DFT results

hexagonal ReTi$_3$S$_8$ (space group P$\bar{6}$m2, no. 187), under 0.5 GPa | PBEsol | largest local magnetic moment (spin contribution) 0.177 Bohr magnetons